At the r2SCAN+rVV10 level, a sheet of rhombohedral graphite (C) (R-3m) (3 layers) shows an energy of cleavage of 0.41 J m-2.
According to MACE-MPA-0+D3(BJ) (machine-learned potential), an atomically thin sheet of tetragonal Li$_4$OI$_2$ (I4/mmm, No. 139) (3-layer) has an energy of cleavage of 0.50 J m-2.
According to PET-OMAD-S+D3(BJ) (machine-learned potential), a sheet of In4TeSeS2 (Cm) (1 layer) has an energy of cleavage of 0.46 J m-2.
At the r2SCAN+D3(BJ) level, an atomically thin sheet of rhombohedral GaInSSe (R3m, No. 160) (layer count 1) shows an energy of cleavage of 0.18 J m-2.
According to CHGNet 0.3.0+D3(BJ) (machine-learned potential), an atomically thin sheet of orthorhombic MoSSe (Pnma, No. 62) (layer count 1) has an energy of cleavage of 0.50 J m-2.
According to optB88-vdW, a sheet of NbWS4 (Cm) (1 layer) has an energy of cleavage of 0.54 J m-2.
At the r2SCAN+rVV10 level, a sheet of SiH (P-3m1) (1 layer) shows an energy of cleavage of 0.15 J m-2.
At the PET-MAD-S 1.6+D3(BJ) (machine-learned potential) level, an atomically thin sheet of monoclinic MoTeSe (C2/m, No. 12) (layer count 1) shows an energy of cleavage of 0.43 J m-2.